Computed values

monoclinic nickel cobalt sulphide in C2/m was studied in revPBE, where its elastic Debye temperature equals 407.3 K. trigonal SnGeCO in P3m1 was studied in PBE, where its formation energy equals 0.10 eV/atom. Within PBE, rhombohedral La₂YAlO₆ (lanthanum yttrium aluminum oxide) in R3̄ is found to have a calculated smallest direct gap of 4.341 eV. monoclinic TiSi₃O₈ in P2/m was studied in MACE-MPA-0+D3(BJ) (machine-learned potential), where its shear modulus (Hill average) equals 185.0 GPa, its Young's modulus (Hill average) equals 452.9 GPa, its Poisson's ratio (Hill average) equals 0.224, its longitudinal speed of sound in a polycrystal equals 11.09 km/s, its transverse speed of sound in a polycrystal equals 6.614 km/s and its elastic Debye temperature equals 1068 K.